We ran r2SCAN+rVV10 on the cesium copper magnesium selenide CsCuMg2Se3 (space group P42/mmc) and found that its magnetic moment per atom is 0.0 μB/atom. When Li2ZnAl2S5 (space group P21) is calculated with r2SCANh, the magnetic moment per atom is 0.0 μB/atom. We ran PBE on Na3POS3 (space group Cmc21) and found that its magnetic moment per atom is 0.0 μB/atom. We ran r²SCAN on Tl2SrP4O12 (space group I-4) and found that its magnetic moment per atom is 0.0 μB/atom. We ran PBE on the magnesium nickel manganese fluoride MgNiMn2F8 (space group P2) and found that its magnetic moment per atom is 0.7 μB/atom. We ran r2SCAN+rVV10 on KBiHfS4 (space group Cm) and found that its magnetic moment per atom is 0.0 μB/atom. When BaNi2MnO6 (space group P312) is calculated with r²SCAN, the magnetic moment per atom is 0.0 μB/atom. When the rubidium indium telluride RbInTe2 (space group I4/mcm) is calculated with HSEsol, the magnetic moment per atom is 0.0 μB/atom. We ran r²SCAN on the silver magnesium indium sulfide AgMg3InS5 (space group C2/m) and found that its magnetic moment per atom is 0.0 μB/atom. When the sodium iron sulfide NaFeS2 (space group Pbca) is calculated with r²SCAN, the magnetic moment per atom is 0.0 μB/atom. When the lithium aluminum sulfide LiAlS2 (space group Pna21) is calculated with PBE0, the magnetic moment per atom is 0.0 μB/atom. When RbNi(SeH)Se (space group Cmce) is calculated with r2SCAN+rVV10, the magnetic moment per atom is 0.0 μB/atom.